Computed values

crystal & symmetry & functional & enthalpy of formation [eV per atom] \\
\hline
trigonal Be2 N2 Yb1 & P-3m1 & r²SCAN & -1.2 \\